The (001) facet of BC24N7Zr32 [P4/mmm] was studied in PET-MAD, where its MLIP molecular adsorption energy of N2 (MLIP-relaxed structures) equals -0.99 eV.
The (110) facet of Co2GeMn [Fm-3m] was studied in PET-MAD, where its MLIP molecular adsorption energy of N2 (MLIP-relaxed structures) equals -1.33 eV.
Within PET-MAD, the (210) facet of Al9Co10Mn [I4/m] is found to have a MLIP molecular adsorption energy of N2 (MLIP-relaxed structures) of -0.82 eV.